DFT (r2SCAN) run on Pb4CdSe2Te3 in No. 8, neutral Te-on-Pb antisite (TePb) (site 1 of 4), 30-atom cell, from the pure elements finished: formation enthalpy = 2.03 eV
vdW-DF-C09 run on MoOI2Cl2 in No. 1 finished: electronic DOS in a window of about ±0.4 eV centered on the Fermi energy = 0.475 states/eV per atom
DFT (r2SCAN) run on AcZn2VN4 in No. 121, neutral vanadium-on-Ac antisite, 32-atom cell finished: total spin magnetic moment of the cell = 2 μ_B
MN15-L run on C11b Cr2Al in No. 139, Zr incorporated on the Al sublattice (ZrAl), 1 in 9 finished: electronic DOS in a window of about ±0.4 eV centered on the Fermi energy = 0.706 states/eV per atom
GAM run on Ba2Ga3Si in No. 187 (remark: doubtful: it includes the strain energy of another functional's geometry) finished: heat of formation = -0.17 eV atom⁻¹
r²SCAN+SOC run on Ag2AlTe3 in No. 9, Cl incorporated on the Te sublattice (ClTe) (site 3 of 3), 1 in 18 finished: electronic DOS in a window of about ±0.4 eV centered on the Fermi energy = 0.425 states/eV per atom
r²SCAN+SOC run on Ti4AlC3 in No. 194 finished: electronic DOS in a window of about ±0.4 eV centered on the Fermi energy = 0.266 states/eV per atom
DFT-PBEsol run on MnPt4Zn3 in No. 47 finished: magnetization M = 0.55 μ_B/atom
DFT (r2SCAN) run on Mg3Cd3S4Te2 in No. 156, neutral vacancy on the Cd sublattice (VCd) (next to 1 S and 3 Te), 48-atom cell, from the pure elements (remark: doubtful) finished: formation enthalpy = 2.12 eV
vdW-DF2 run on NbCo6Al5 in No. 65, (010) facet, 6.1 Å film finished: electronic DOS in a window of about ±0.2 eV centered on the Fermi energy = 0.836 states/eV per atom, spin polarisation in the vicinity of the Fermi level = -9.82 %
SCAN+rVV10 run on Mg2Pb3Se3Te2 in Imm2 finished: median of the optical transition energies = 2.781 eV
WC run on Li3BiO4 in No. 69 finished: calculated band gap = 1.00 eV
MACE-MPA-0 (machine-learned potential) run on Nb5CrCN5 in Pm, Sb substituting for Nb (site 5 of 5), 1 in 10 (remark: not the ground state) finished: energy of substitution = 4.84 eV
r²SCAN+D3(BJ)-ATM run on HfRhAs in No. 189, (10-10) facet, 22.9 Å film finished: workfunction = 3.73 eV
HISS run on niobium oxide dibromide in No. 5, two-dimensional (2D) nanosheet, 1 layer finished: calculated direct band gap = 2.583 eV
hybrid DFT (HSE06) run on CdAlInO4 in No. 74 finished: atomic volume = 12.1 Å^3/atom